{"formula": "Fe2YLaSi2", "sg": "P4/nmm", "xc": "r2SCAN meta-GGA", "atomic volume [Å3/atom]": 19.4}
{"formula": "Zr2NI2", "sg": "P-3m1", "case": "(0001) facet", "xc": "r2SCAN+rVV10", "surface energy per unit area [J m-2]": 0.18}
{"formula": "Zr2Nb4Fe7", "sg": "R-3m", "case": "(20-25) surface", "xc": "r2SCAN meta-GGA", "surface energy per unit area [J m-2]": 2.49}
{"formula": "Ni3Sc6P4S2", "sg": "Cmcm", "xc": "r2SCAN meta-GGA", "density ρ [g cm⁻³]": 4.36, "formation energy with respect to competing phases [meV per atom]": 2, "cohesive energy [eV per atom]": 5.41, "DOS at EF [per eV per atom]": 0.41}
{"formula": "Ba2MnAlN3", "sg": "P21", "xc": "r2SCAN meta-GGA", "atomic volume [Å3/atom]": 18.5}
{"formula": "Sc2GeTe", "sg": "R-3m", "case": "(10-14) facet", "xc": "r2SCAN meta-GGA", "surface energy per unit area [J m-2]": 0.66}
{"formula": "TlFeO4C", "sg": "P-1", "xc": "r2SCAN+U", "highest magnetic moment on any atom [Bohr magnetons]": 4.00, "spontaneous magnetization [T]": 0.00, "FM stabilisation energy against the most favourable competing order [meV per magnetic atom]": -132}
{"formula": "WIrO5", "sg": "Cc", "xc": "r2SCAN+rVV10", "density ρ [g cm⁻³]": 9.57, "formation energy with respect to competing phases [meV per atom]": 54, "cohesive energy [eV per atom]": 6.02, "DOS at EF [per eV per atom]": 0.25}